Simulation summary

- Pd₃Bi (Pmma), (100) face, slab thickness = 7.0 Å: DFT (PBEsol) electron work function 4.7 eV
- Ti₄Nb₂CN₅ (C2/m), (100) face, slab thickness = 13.6 Å: DFT (PBEsol) electron work function 3.4 eV
- Y₃Pd (Pnma), (100) face, slab thickness = 7.0 Å: HSE06 hybrid DFT electron work function 3.0 eV
- U₂RuC₂ (I4/mmm): DFT (PBEsol) cell length a 3.398 angstrom, c-axis length 12.31 angstrom [experiment: c = 12.57 Å (filled MoSi2 type)]